First-principles data

an isolated pair of neutral Nb and Ta atoms (lowest electronic state found, classical scattering by the repulsive part of the potential, by centre-of-mass energy) was studied in scalar-relativistic CCSD(T) (remark: not checked against measurements), where its momentum transfer cross-section σ_mt at a collision energy of 100 eV equals 4.66 Å², its momentum transfer cross-section σ_mt at a collision energy of 300 eV equals 3.16 Å², its momentum transfer cross-section σ_mt at a collision energy of 1000 eV equals 1.87 Å² and its momentum transfer cross-section σ_mt at a collision energy of 3000 eV equals 1.05 Å².